DFT results

- amorphous oxide with a metal composition of In:Ga:Zn = 4:1:1, O atom (bonded to 3 In; 3.03 Å from the defect) at an O vacancy (charge 0; the missing O was bonded to 4 In; nearest metals In at 1.9 Å, In at 2.2 Å, In at 2.3 Å, In at 2.7 Å and In at 3.9 Å): r²SCAN (remark: not checked against measurements; a learned potential made the glass; with the core hole its sign may differ) initial-state O 1s core-level binding energy shift relative to the O average in the defect-free film -0.17 eV, O 1s binding energy shift in the initial-state approximation, relative to the same atom without the defect 0.11 eV
- amorphous oxide with a metal composition of In:Ga:Zn = 3:2:1, O atom (neighbours Zn at 2.09 Å (which has 3 O), In at 2.11 Å (5 O), In at 2.11 Å (5 O), In at 2.33 Å (6 O); 2.56 Å from the defect) at interstitial H (charge -1; as H on metal; nearest metals Zn at 1.6 Å, In at 1.9 Å, In at 2.8 Å, Ga at 3.1 Å and In at 3.4 Å): r2SCAN ΔSCF (remark: not checked against measurements; a learned potential made the glass; usually not the lowest form at this charge; includes a lasting rearrangement of the glass; without the cell's charged background, about 0.2 eV higher per unit of positive charge) XPS chemical shift ΔEb of the O 1s level relative to its mean in the defect-free film 0.11 eV
- the fcc Al(111) / B20 CoSi(001) junction, listed from the bottom up, matched at 15:5 surface cells, strained by up to 3%, each crystal's close-packed rows turned from the last one's by 3°: r²SCAN (remark: an idealized interface) interface interlayer spacing, Al below, CoSi above 2.40 Å, interfacial Al-Si bond length (shortest), lower Al and upper CoSi 2.48 Å, interfacial Al-Co bond length (shortest), lower Al and upper CoSi 2.32 Å
- an O vacancy near the interface of orthorhombic HfO2(100) on amorphous SiO2, 5.7 Å into the orthorhombic HfO2 from interface 2, at a site bonded to 3 Hf: r²SCAN (remark: one site in one model; a metastable level in HSE06; the same calculation in HSE06 missed its lab check) CTL (0/-1) relative to the o-HfO2 VBM 4.47 eV, CTL (-1/-2) relative to the o-HfO2 VBM 4.47 eV
- CH3OH* → CH2OH* + H* on Rh(211) precovered with 2.8 CH2CHCH2/nm², slab cell with a surface area of 1.07 nm²: r2SCAN+rVV10//rev-vdW-DF2 (remark: not checked against measurements; the slab's lower magnetic state isn't used) energy of reaction with all species adsorbed separately -0.13 eV
- a Ge dangling bond (backed by three O) with added H near the interface of GeO2 on Ge(110), 2.0 Å into the amorphous GeO2 from interface 2: r²SCAN (remark: one site in one model; this method missed its lab check) relaxed Ge-H bond length, charge 0 1.505 Å, harmonic Ge-H stretching-mode wavenumber (q = 0) 2255 cm⁻¹, anharmonic Ge–H stretching frequency, charge state 0 2190 cm⁻¹, Ge-D stretch frequency in the harmonic approximation, charge state 0 1606 cm⁻¹, anharmonic Ge-D LVM wavenumber, q = 0 1573 cm⁻¹
- clean rutile SnO2(110) surface, etch step *SnBr + HBr(g) → *SnBr-Br + H (on 1 O) (HBr splitting its H-Br bond; once the site has reacted with 1 HBr), A_cell = 1.29 nm²: r2SCAN+rVV10 (remark: not checked against measurements; other bonds change too; sensitive to the slab's thickness; the product isn't quite the equation's) energy change on forming the product from the separated reactants -0.59 eV
- unsaturated bond on a Si atom bonded to three C atoms, close to the interface of SiO2 on 4H-SiC(11-20), 0.8 Å into the 4H-SiC from interface 1, total charge 0, reaction: Si-H + HF → Si-F + H2: r²SCAN (remark: one path at one site in one model; not checked against measurements) ΔEIS relative to a lone neutral passivated DB and HF gas -0.25 eV, E(TS) w.r.t. isolated passivated site (q = 0) + gas-phase HF 1.72 eV, energy of the final state with respect to the neutral passivated site alone and a free HF molecule 0.30 eV, energy of the separated products relative to the separated reactants -1.24 eV